Computed values

rVV10 gives TiZrTaSe₆ (space group P3m1) ((0001)-plane biaxial strain: +1.5%) a lowest ω_opt(Γ) (< 0 if imaginary) of 21.39 cm⁻¹. Tersoff (force field) predicts that GeSi₃ (space group I-42d) (uniaxial strain ∥ [100]: -3%) has a lowest ω_opt(Γ) (< 0 if imaginary) of 186.0 cm⁻¹. PET-OMAD-S (machine-learned potential) gives SrGe₂Br₅Cl (space group Cm) a lowest ω_opt(Γ) (< 0 if imaginary) of -63.17 cm⁻¹. MACE-MPA-0 (machine-learned potential) predicts that Au₂CuSi (space group P4/mmm) has a lowest ω_opt(Γ) (< 0 if imaginary) of 43.16 cm⁻¹. optB88-vdW gives ZrWSe2Te2 (space group P3m1) a lowest ω_opt(Γ) (< 0 if imaginary) of 22.84 cm⁻¹. SevenNet-0 (machine-learned potential) gives V₄Co₄SiGe₃ (space group P-43m) a lowest ω_opt(Γ) (< 0 if imaginary) of 103.0 cm⁻¹. EAM (force field) predicts that 4H-elemental silver (space group P6₃/mmc) ((0001) in-plane biaxial strain of +2%, no out-of-plane cell relaxation) has a lowest ω_opt(Γ) (< 0 if imaginary) of 52.90 cm⁻¹. PET-OMat-S (machine-learned potential) gives IrPtNi₂Ge₂ (space group P4mm) a lowest ω_opt(Γ) (< 0 if imaginary) of 80.53 cm⁻¹.